At the BLYP level, the Mg$_{3}$La$_{3}$AuIn$_{2}$ (10$\bar{1}$0) surface (space group P$\bar{6}$2m) (19.9 Å film) (remark: doubtful: it includes the strain energy of another functional's geometry) shows a surface energy of 0.80 J/m².
According to r2SCAN+SOC, the (110) surface of TaRh2Al (space group P4/mmm) (10.2 Å film) has a surface energy of 2.54 J/m².